Computed values

## LiY2AuO2Te2 (space group P-4m2)
revTPSS results
remark: doubtful: it includes the strain energy of another functional's geometry
ΔHf: -2.04 eV per atom